compound & theory & remark & lg(k$_f$/s⁻¹) at 200 °C, site-normalised, unit coverages & lg(k$_f$/s⁻¹) at 300 °C, site-normalised, unit coverages & lg(k$_f$/s⁻¹) at 400 °C, site-normalised, unit coverages & log10 of the reverse rate coefficient in s⁻¹ per surface site at 300 °C, for unit coverages of the reacting species \\
\hline
surface reaction CHCCHCHCCH$_2$C* + O* ⟶ CCH$_2$CCHCHCC* + OH* on the Ir(100) slab & harmonic transition-state theory on rev-vdW-DF2 & this method missed its lab check on barriers & -0.5 & 1.9 & 3.6 & 4.1 \\